Calculated properties

crystal, symmetry, method, remark, net magnetization [μ_B/atom]
lanthanum sulfate (La2(SO4)3), R-3c, r2SCAN, -, 0.00
Ni1 Rh1 V6, Pm-3, r2SCAN, -, 0.00
Sn3GeO8, Immm, HSE06, -, 0.00
tetragonal sodium tantalate, -, r2SCAN, -, 0.00
Al2 O7 Rb2 Sb2, P-3m1, r2SCAN, -, 0.00
La5 Te7, P-1, r2SCAN+rVV10, -, 0.00
Cr2SiB2, Cmmm, r2SCAN, -, 0.00
Ge3 Mo4 V1, I4/mcm, r2SCAN, the magnetic order is undecided, 0.00
Br3 In1 La3, Pm-3m, r2SCAN+rVV10, -, 0.00
Sb1 Se3 Y1, Pnma, r2SCAN, -, 0.00
Y2NiIn2Sn4, Cmmm, r2SCAN+rVV10, -, 0.00
Hf3 Sc1 Si4, Pm, r2SCAN, -, 0.00